First-principles data

Compound & Case & Method & Remark & C_Q(¹⁷O) [MHz] & EFG asymmetry parameter η \\
\hline
InGaZnO$_{4}$ in the amorphous phase & O atom (bonded to 2 In and 2 Zn; 2.69 Å from the defect) at an O vacancy holding one H (charge -1; as H on metal; the missing O was bonded to 1 In and 2 Ga; nearest metals Ga at 1.5 Å, Zn at 1.6 Å, Zn at 2.3 Å, Ga at 2.5 Å and Ga at 3.0 Å) & r2SCAN & such values missed their lab check; a learned potential made the glass; metals trap two of the electrons, and in HSE06 such forms are almost never as stable as charge +1 & 2.49 & 0.76 \\